DFT results

According to rev-vdW-DF2, atomic iodine adsorbed on ruthenium (0001) (remark: this method missed its lab check on binding energies) has a ΔG of adsorption at 200 °C and a pressure of 10 Pa, harmonic adsorbate model of -2.69 eV, a ΔG of adsorption at 300 °C and a pressure of 10 Pa, harmonic adsorbate model of -2.48 eV and a ΔG of adsorption at 400 °C and a pressure of 10 Pa, harmonic adsorbate model of -2.27 eV. At the rev-vdW-DF2 level, SiF<sub>3</sub>I on the Si-terminated (10-12) surface of NbSi<sub>2</sub> (remark: this method missed its lab check on binding energies) shows a ΔG of adsorption at 200 °C and a pressure of 10 Pa, harmonic adsorbate model of 0.87 eV, a ΔG of adsorption at 300 °C and a pressure of 10 Pa, harmonic adsorbate model of 1.10 eV and a ΔG of adsorption at 400 °C and a pressure of 10 Pa, harmonic adsorbate model of 1.34 eV.